Q: What does r2SCAN+rVV10 give for Na2HgO2 (I4/mmm)?
A: The volumetric mass density is 6.19 g cm⁻³, the energy relative to competing phases is -146 meV per atom and the cohesive energy (E_coh) is 2.97 eV per atom.

Task: estimate the r²SCAN result for V3Al2O (P4132).
Answer: volumetric mass density 5.00 g cm⁻³, energy relative to competing phases 223 meV per atom, cohesive energy (E_coh) 4.91 eV per atom and Fermi-level density of states 0.50 per eV per atom

Task: estimate the r2SCAN+rVV10 result for ordered CaTe0.75Se0.25 (P-4m2).
Answer: volumetric mass density 3.56 g cm⁻³, energy relative to competing phases 302 meV per atom and cohesive energy (E_coh) 4.11 eV per atom

Q: What does r²SCAN give for YSc3O6 (Ia-3)?
A: The volumetric mass density is 4.21 g cm⁻³, the energy relative to competing phases is 33 meV per atom and the cohesive energy (E_coh) is 7.15 eV per atom.

Q: What does r²SCAN give for Ca4GdBi3 (P-31m)?
A: The volumetric mass density is 6.10 g cm⁻³, the energy relative to competing phases is 55 meV per atom, the cohesive energy (E_coh) is 3.36 eV per atom and the Fermi-level density of states is 0.25 per eV per atom.

Q: What does r²SCAN give for Mo3Al2Si4 (C222)?
A: The volumetric mass density is 6.03 g cm⁻³, the energy relative to competing phases is 5 meV per atom, the cohesive energy (E_coh) is 5.18 eV per atom and the Fermi-level density of states is 0.46 per eV per atom.

Task: estimate the r²SCAN result for ScAsS (Pnma).
Answer: volumetric mass density 4.26 g cm⁻³, energy relative to competing phases 111 meV per atom and cohesive energy (E_coh) 4.75 eV per atom

Q: What does r²SCAN give for orthorhombic Sr2Ge (Pnma)?
A: The volumetric mass density is 4.07 g cm⁻³, the energy relative to competing phases is -59 meV per atom and the cohesive energy (E_coh) is 3.14 eV per atom.